DFT results

compound	space group	case	functional	remark	result
bare RuAl (110) substrate	-	C atom (bonded to 3 H and C) of intact adsorbed EtSH, coverage = 1.00/nm2	RPBE ΔSCF on r2SCAN+rVV10 geometries	its lab check passed, but had no case like this; at best metastable, as a reacted form is lower; the hole is probably overscreened in this small cell	binding energy of the C 1s photoemission line (zero at the Fermi level, calibrated using one measured line) 285.38 eV
non-crystalline InGaZnO4 formed by cooling at 270 kelvin per picosecond	-	O atom (bonded to 1 In, 1 Ga and 2 Zn; 3.69 Å from the defect) at interstitial H (charge +1; as a hydroxyl; nearest metals Ga at 2.3 Å, Zn at 2.5 Å, Zn at 2.7 Å, In at 2.8 Å and In at 3.5 Å)	DFT-r2SCAN	such values missed their lab check; a learned potential made the glass; includes a lasting rearrangement of the glass	C_Q(¹⁷O) 2.90 MHz; asymmetry ηQ of the quadrupole coupling tensor 0.46
ligand detachment step on Al3Ta(110) with Al termination (Ta(CH3CH(CH2)CH3)(CH3)3Cl* → Ta(CH3)3Cl* + CH3CH(CH2)CH3*)	-	-	harmonic transition-state theory on optB88-vdW//rev-vdW-DF2	the same calculation in rev-vdW-DF2 missed its lab check on barriers	log10(k1/s⁻¹), forward step, T = 200 °C 7.8; log10(k1/s⁻¹), forward step, T = 300 °C 8.6; log10(k1/s⁻¹), forward step, T = 400 °C 9.2; log10(k_rev/s⁻¹) at 300 °C, per site at unit coverages -3.5
gas-phase dissociation WCp2 → WCp + Cp	-	-	r2SCAN-D4//ωB97X-D3(BJ)	not checked against measurements; a ground state's spin is unsure; a structure keeps a stray imaginary mode	BDE(0 K) 5.70 eV
reactant complex of the gas-phase oxidative addition Rh(C2H4)Cp + NH3 → RhH(C2H4)(NH2)Cp	-	singlet spin state	ωB97M-V//ωB97X-D3(BJ)	not checked against measurements	enthalpy at 298 K with respect to the infinitely separated reactants -107.9 kJ/mol
bare monoclinic HfO2(-111)	-	Cl atom (bonded to Si, and to Hf of the surface) of intact adsorbed SiMe3Cl, coverage 0.76 per nm²	PBEsol ΔSCF on r2SCAN+rVV10 geometries	not checked against measurements; at best metastable, as a reacted form is lower	core-level shift (CLS) of Cl 2p3/2 with respect to Cl bound to Si in the free chlorotrimethylsilane molecule 0.04 eV
SiI2N(C(CH3)(NCH3))(CH3) adsorbed on Si-terminated CoSi2(111)	-	-	RPBE//rev-vdW-DF2	the same calculation in rev-vdW-DF2 missed its lab check	formation energy referenced to gas-phase CH4, NH3, SiH4, HI and H2 3.44 eV
amorphous SiO2 with 4.1×10¹⁴ F atoms/cm²	-	ligand transfer F* + Hacac → acac* + HF, which hands acac to a top Si atom (originally bonded to 3 O and 1 F), A = 1.45 nm² per surface cell	ωB97M-V//r2SCAN+rVV10 with a CCSD(T) cluster correction	r2SCAN+rVV10 missed its lab check on barriers; a higher saddle may lie on the way; one patch of a glass that a learned potential made	intrinsic barrier from the adsorbed state 1.22 eV; relative energy of the transition state, with the separated reactants as zero 0.53 eV; ETS − E_products(ads) 0.35 eV; overall activation barrier including product desorption (maximum energy increase from any state to a subsequent one) 1.22 eV
the gas-phase dissociative electron attachment e⁻ + GeBrI3 → GeBrI2⁻ + I	-	-	B2GP-PLYP-D3(BJ)//ωB97X-D3(BJ)	not checked against measurements	thermochemical threshold at 0 K -1.35 eV
CH3CH(CH3)NCHCHNC(CH)CH3 adsorbed on Al/Ni-terminated NiAl(110)	-	-	rev-vdW-DF2	-	net Bader charge of the adsorbate -1.96 e; adsorption-induced work function shift Δφ for a surface area of 1.64 nm² per adsorbate -0.75 eV; highest adsorbate normal-mode frequency (harmonic approximation) 3035 1/cm
gaseous Cr2F4O4 in the saturated vapor over solid CrO2F2	-	sheet structure in P21/c, primitive cell of 4 formula units	r2SCAN+rVV10//rev-vdW-DF2	the same calculation in rev-vdW-DF2 missed its lab check on differences between like compounds; melting and decomposition are ignored; the volume may be wrong, to judge by measurements; the crystal's bond lengths may be wrong, to judge by measurements	equilibrium mole fraction at the temperature corresponding to a vapor pressure of 1 mmHg 1.7e-19
4-layer stack of BN in Ab Ca Ac Cb stacking	-	stacking notation starts at the bottom, capitals mark anions	rev-vdW-DF2	not checked against measurements	V_2 − V_1 (mean electrostatic potential at each layer's atoms, layers numbered from the bottom) -105.1 mV; V_3 − V_2 (mean electrostatic potential at each layer's atoms, layers numbered from the bottom) 0.0 mV; V_4 − V_3 (mean electrostatic potential at each layer's atoms, layers numbered from the bottom) 105.1 mV
wurtzite AlN	P63mc	Y on Al's site next to a vacancy of Al, net spin 2 μB at charge -1 and 1 μB at charge -2, in a metastable form at charge -1	DFT-r2SCAN	such values missed their lab check	FWHM at 0 K of the luminescence from electron capture by a centre of charge -1 0.46 eV; emission FWHM at 0 K for hole capture in charge state -2 0.42 eV
gas-phase reaction Sc(SiH3)Cl2 → ScCl2 + SiH3	-	-	ωB97M-V//PBE0-D3(BJ)	not checked against measurements	enthalpy of bond dissociation at 298 K 223.7 kJ/mol; Gibbs free energy of reaction at 298 K and 1 bar 184 kJ/mol; Gibbs free energy of reaction at 500 K and 1 bar 155 kJ/mol; Gibbs free energy of reaction at 700 K and 1 bar 127 kJ/mol
gas-phase dissociative electron attachment e⁻ + C2F5CH=CH2 → C2F5 + C2H3⁻	-	parent molecule: 3,3,4,4,4-pentafluoro-1-butene	r2SCAN-D4//ωB97X-D3(BJ)	not checked against measurements	thermochemical threshold at 0 K 3.70 eV
β-silicon nitride	-	O dopant on a N site (ON), on N bonded to 3 Si at 1.74 Å on average, magnetization 1 μB per cell at charge -2 and 0 μB per cell at charge -3, not the lowest-energy form at charge -2	HISS	it has rearranged away from the named sites; one charge is never the lowest (negative U); such barriers missed their lab check, and real ones can be far lower	classical electron capture barrier at charge -2 from the configuration coordinate diagram 0.53 eV; Marcus electron-capture barrier, q = -2 0.50 eV; Marcus barrier for hole capture in charge state -3 2.42 eV
OSG (SiCOH) with two methyl groups per three Si atoms (modeled as Si27C18O45H54)	-	reaction Si-O + HBr → Si-Br + H-O of one molecule with one Si-O bond, at one typical 1.61 Å bond of the attacked SiO4 unit, leaving O shared by 2 Si with a bond angle of 145°, transition-state values	r2SCAN+rVV10	the glass is a bond-switching model	partial charge of the attacked silicon from Bader analysis 3.14 e; Bader effective charge of the departing O atom -1.51 e; Bader charge q of the Br from the incoming molecule -0.67 e; QTAIM charge of the transferred H atom 0.65 e
clean Cu(111)	-	bis(cyclopentadienyl)dihydridomolybdenum adsorbed, slab cell with a surface area of 0.88 nm²	transition-state theory on optB88-vdW//r2SCAN+rVV10	not checked against measurements	Arrhenius activation energy of molecular desorption at 250 °C 1.18 eV; common logarithm of k_des in s⁻¹ for the molecularly adsorbed species leaving intact at 150 °C 3.1; common logarithm of k_des in s⁻¹ for the molecularly adsorbed species leaving intact at 250 °C 5.8; common logarithm of k_des in s⁻¹ for the molecularly adsorbed species leaving intact at 350 °C 7.7; common logarithm of k_des in s⁻¹ for the molecularly adsorbed species leaving intact at 450 °C 8.9
Mo(CH2CHCH2)Cp(CO)2 adsorbed on Mo(110) precovered with 4.6 O per nm²	-	lateral cell area: 1.75 nm²	rev-vdW-DF2	-	net Bader charge of the adsorbate -2.60 e; ΔWF on adsorption -0.78 eV; highest adsorbate normal-mode frequency (harmonic approximation) 3158 1/cm
antipolar orthorhombic (Pbca) Hf0.5Zr0.5O2 doped with 6.25 cat.% Y, charge-compensated by oxygen vacancies on 1.56% of the O sites	-	lattice-matched to the polar phase's (111) plane under +3% biaxial strain, own minimum-energy orientation, cation disorder from a single Hf15Zr15Y2O63 SQS	HSE06 on r2SCAN+rVV10 geometries	not checked against measurements	HOMO energy relative to the polar Pca2_1 film, anion-aligned -0.04 eV; conduction-band offset relative to the polar Pca21 film (anion-aligned) 0.37 eV
monoclinic zirconia	-	H in an interstitial position (H_i), charge 0, spin 1/2, about C1 symmetry, nucleus: O with 4 Zr at 2.15 to 2.26 Å, 3.88 Å from the atom with the most spin	DFT-HSE06	this charge is never the stable one	isotropic hyperfine interaction with the oxygen-17 nucleus -0.81 MHz; ¹⁷O dipolar hyperfine coupling T (A∥ = a_iso + 2T) -2.83 MHz; ¹⁷O CQ -0.63 MHz; asymmetry of the EFG tensor 0.38; atomic spin population (Voronoi partitioning) 0.030 electrons; p contribution to the site's PAW-sphere spin magnetisation 0.009 electrons
wurtzite GaN doped with Sc (33.3% of all cation sites), with the dopants restricted to alternating c-planes	-	no external stress, supercell composition Ga32Sc16N48	DFT-HSE06	not checked against measurements	square of the thickness-mode electromechanical coupling factor kt 5.5 %
pair of neutral N and Zn atoms in vacuum	-	lowest-lying state found, classical elastic scattering, repulsive part of the interaction, vs. relative kinetic energy	scalar-relativistic CCSD(T)	not checked against measurements; less sure, as one determinant describes the pair poorly	diffusion cross-section Q⁽¹⁾ at E = 100 eV 2.15 Å²; diffusion cross-section Q⁽¹⁾ at E = 300 eV 1.19 Å²; diffusion cross-section Q⁽¹⁾ at E = 1000 eV 0.579 Å²; diffusion cross-section Q⁽¹⁾ at E = 3000 eV 0.250 Å²
orthorhombic titanium monosilicide	Pnma	(100) surface, outer planes as cut: Si/Ti/Ti/Si at depths of 0.0/0.9/1.8/2.7 Å, axes: 6.5 × 3.6 × 5.0 Å	rev-vdW-DF2	not checked against measurements	surface energy 2.8 J/m^2
Rh(cyclo[CCHCHCHCH]) adsorbed on Si-terminated MnP-type RhSi(011) (axes b < a < c)	-	-	rev-vdW-DF2	-	shortest Rh–Si bond length between adsorbate and surface 2.32 Å; shortest Rh(adsorbate)–Rh(surface) bond length 2.80 Å; shortest C–Si bond length between adsorbate and surface 1.93 Å; length of the longest Rh-C bond within the adsorbed species 2.36 Å; largest C-C bond length inside the adsorbate 1.46 Å
gas-phase dissociative electron attachment e⁻ + Mo(EtCp)2H2 → Mo(EtCp)2H⁻ + H	-	-	B2GP-PLYP-D3(BJ)//ωB97X-D3(BJ)	not checked against measurements	thermochemical threshold at 0 K 2.04 eV
a-InZnO (In:Zn = 1:3)	-	In atom (bonded to 5 O; 3.66 Å from the defect) at an O vacancy holding two H (charge 0; as two H on metals; the missing O was bonded to 1 In and 3 Zn; nearest metals Zn at 2.1 Å, Zn at 2.1 Å, Zn at 2.3 Å, In at 2.3 Å and Zn at 3.2 Å)	DFT-r2SCAN	such values missed their lab check, which had only other elements; a learned potential made the glass; the sign means little, as η is near 1	C_Q(¹¹⁵In) 164 MHz; asymmetry ηQ of the quadrupole coupling tensor 1
the reactant complex of the gas-phase protolysis MoF6 + (CH3)2NNH2 → Mo(CH3N(CH3)NH)F5 + HF	-	singlet	ωB97X-D3(BJ)	-	r_H–F (bond formed during the reaction) 2.12 Å; H-F Mayer bond order (bond formed by the reaction) 0.00
clean Si(001)-(2×1)	-	reaction AsH2C(CH3)3(g) → AsHC(CH3)3* + H* (dissociative adsorption) at neighbouring atoms of two dimers in one row (bare Ge and bare Ge), lateral cell area of 2.36 nm²	HSE06-D3(BJ)//r2SCAN+rVV10	not checked against measurements	adsorption energy prior to reaction, negative for binding -1.56 eV
pair of neutral Cu and Ba atoms in vacuum	-	putative electronic ground state	scalar-relativistic r2SCAN	-	energy separation of the two lowest-lying electronic configurations found at an internuclear distance of 1 Å 0.69 eV; energy separation of the two lowest-lying electronic configurations found at an internuclear distance of 1.1 Å 0.50 eV; energy separation of the two lowest-lying electronic configurations found at an internuclear distance of 1.2 Å 0.33 eV; energy separation of the two lowest-lying electronic configurations found at an internuclear distance of 1.3 Å 0.23 eV; energy separation of the two lowest-lying electronic configurations found at an internuclear distance of 1.4 Å 0.20 eV; energy separation of the two lowest-lying electronic configurations found at an internuclear distance of 1.5 Å 0.24 eV
gas-phase reaction SiMe2Cl2 → SiMeCl2 + Me	-	-	a collision-limit estimate on CCSD(T)//PBE0-D3(BJ)	not checked against measurements	log10 k∞ (s⁻¹), upper bound, 200 °C -24.1; log10 k∞ (s⁻¹), upper bound, 300 °C -16.6; log10 k∞ (s⁻¹), upper bound, 400 °C -11.4
interstitial H near the interface of Hf0.5Zr0.5O2/SiO2 on Si(001)	-	0.3 Å into the amorphous SiO2 from interface 4, the lower (001) face of Si against SiO2, bonded to 1 O at charge +1, bonded to 1 Si at charge -1	DFT-r2SCAN	one site in one model; one charge is only metastable; its depth differs with its charge; the same calculation in HSE06 missed its lab check	energy of the 0/-1 charge transition level above the valence-band maximum of silicon -0.39 eV